{"formula": "Co2Ti2GeSi", "sg": "P-6, no. 174", "case": "+3% [0001] uniaxial strain", "xc": "r2SCAN meta-GGA", "DOS within ~0.4 eV of EF [states/eV per atom]": 0.650, "strain energy [meV per atom]": 7.346, "uniaxial stress (tension positive) [GPa]": 6.385}